Calculated properties

PtN2Se2 (space group C2/m); r²SCAN+rVV10; me*[100]: 0.43 mₑ; electron effective mass me* along the b direction: 0.45 mₑ; electron effective mass perpendicular to the ab plane: 7.3 mₑ
Cu2NiGeS4 (space group C2); r2SCAN; conduction-band effective mass at 7° from the normal to the (001) plane: 2.0 mₑ; electron effective mass me* along the b direction: 2.1 mₑ; effective mass mn* for electrons 7° away from the a axis: 4.2 mₑ
Rb2P3 (space group Fddd); r²SCAN+rVV10; me*[100]: 0.46 mₑ; electron effective mass me* along the b direction: 1.9 mₑ; me*[001]: 3.0 mₑ
K3TlU2Se6 (space group C2/m); r²SCAN+rVV10; electron effective mass me* along the b direction: 13 mₑ
C22H18CoN2O10 (space group P-1); r²SCAN+rVV10; effective mass mn* for electrons 10° away from the a axis: 1.9 mₑ; electron effective mass me* at 25° to [11−1]: 8.6 mₑ; conduction-band effective mass at 16° from the normal to the (001) plane: 23 mₑ
WS2 (space group P-6m2); r²SCAN+rVV10; in-plane electron effective mass m*ab: 0.60 mₑ; me*[001]: 0.62 mₑ
Ag3CuF6 (space group P21/c); r2SCAN; effective mass mn* for electrons 8° away from the a axis: 3.0 mₑ; conduction-band effective mass at 8° from the normal to the (001) plane: 5.3 mₑ
BaCd2S3 (space group Cmc21); r²SCAN+rVV10; me*[001]: 0.28 mₑ; electron effective mass me* along the b direction: 0.28 mₑ; me*[100]: 0.30 mₑ
Ba2CrO3Cl (space group P4/nmm); r²SCAN+U; in-plane electron effective mass m*ab: 0.50 mₑ
C6H4Cl2N2NiO (space group P2/c); r²SCAN+rVV10; me*[100]: 1.9 mₑ; electron effective mass me* along the b direction: 4.0 mₑ; electron effective mass perpendicular to the ab plane: 4.8 mₑ
RbNaO (space group P4/nmm); r2SCAN; in-plane electron effective mass m*ab: 0.35 mₑ; me*[001]: 0.36 mₑ
Ag2ScInO4 (space group P-3m1); r2SCAN; in-plane electron effective mass m*ab: 0.43 mₑ; me*[001]: 0.39 mₑ